According to r²SCAN for the defects, against the other code's G0W0 band edges, tetragonal Sn$_{2}$GeO$_{6}$ (P4$_{2}$/mnm, #136) has a p-type doping limit above G0W0's valence-band top of 1.23 eV and a n-type doping limit below G0W0's conduction-band bottom of -1.97 eV.
According to DD-RSH-CAM with spin-orbit coupling, Li2AcInSe4 (I-42m) has a calculated band gap of 3.14 eV.
According to DFT (PBEsol), Cr4ZrN5 (I4/m) has a magnetic moment of 0.00 μB per atom.
According to r2SCAN meta-GGA, the trigonal Al$_{2}$Ru$_{3}$Hf (11$\bar{2}$0) surface (P$\bar{3}$m1, #164) (remark: on (11−20), next to Hf and Ru) has a barrier to splitting adsorbed N2 in r2SCAN of 0.98 eV, a transition-state energy for splitting N2 in r2SCAN of -0.30 eV and an energy of N2's fragments side by side in r2SCAN of -1.88 eV.
According to r²SCAN+rVV10, the monoclinic Ni$_{22}$Ge$_{7}$S$_{4}$ (001) surface (Cm, #8) has a surface energy of 0.13 J/m².
At the derived from HSE06, and from the study of self-trapping (r²SCAN+rVV10, with the carrier's self-interaction removed), with any spin-orbit correction level, triclinic VGaSi$_{7}$O$_{18}$ (P1, #1) shows a calculated band gap, with any spin-orbit shift, less the depth of the self-trapped hole's level of 2.69 eV.
According to r2SCAN meta-GGA, Li2Ba4OF8 (P4/mmm) has a bulk modulus of 60 GPa.
At the HSE06 with spin-orbit coupling where it matters, at 300 K level, monoclinic Be$_{3}$Zn$_{2}$MgTe$_{6}$ (C2, #5) shows a density-of-states mass of the holes in HSE06 of 0.70 mₑ.